HSE06 gives H_i–Al_Hf in baddeleyite-type HfO2 (in its lowest form at each charge) (remark: not checked against measurements) a lowest of the three principal elastic dipole components, charge -2, Fermi level pinned to the VBM (positive = lattice dilation) of -12.8 eV, an intermediate principal component of the defect elastic dipole in charge state -2, Fermi energy at the valence-band maximum, positive for a defect that expands the host of -1.2 eV and a maximum principal elastic dipole, charge -2, E_F − E_VBM = 0 (positive for expansion) of 3.1 eV.